| crystal | symmetry | theory | result |
|---|---|---|---|
| Y2Hf2O5Se2 | I4/mmm | r2SCAN | volume 17.2 Å3/atom |
| gallium-doped silicon with a dopant concentration of 10^19.75 cm⁻³, grown at 1200 °C under a hydrogen partial pressure of 10^−1 bar and subsequently annealed at 300 °C | - | HSE (25% exact exchange in Si, 33% in Ge) defect energies with mass action | log10 of the hole concentration in cm⁻³ 19.75; supersaturation expressed as a chemical potential difference -0.175 eV |